crystal  space group  functional  remark  result
MgO  Fm-3m  a calculation of effective masses (r2SCAN on HSE06's structure, without spin-orbit coupling)  -  largest principal effective mass of holes 2.24 m_e; hole density-of-states effective mass 5.03 m_e; energy separation to the next band at the valence band maximum 0.00 eV; smallest energy separation to the next band among states near the valence band maximum 0.00 eV; energy separation between the VBM and the opposite-spin valence band edge 0.00 eV
BeK2O2  P2_1/c  DFT-r2SCAN  or more  largest principal effective mass of holes 50 m_e
Ga3CuP2Se2  P-4m2  DFT-r2SCAN  -  largest principal effective mass of holes 1.22 m_e; energy separation to the next band at the valence band maximum 0.00 eV; smallest energy separation to the next band among states near the valence band maximum 0.00 eV; energy separation between the VBM and the opposite-spin valence band edge 0.00 eV
ZnMgS2  I-42d  r2SCAN+rVV10  -  largest principal effective mass of holes 1.14 m_e; energy separation to the next band at the valence band maximum 0.01 eV; smallest energy separation to the next band among states near the valence band maximum 0.00 eV; energy separation between the VBM and the opposite-spin valence band edge 0.00 eV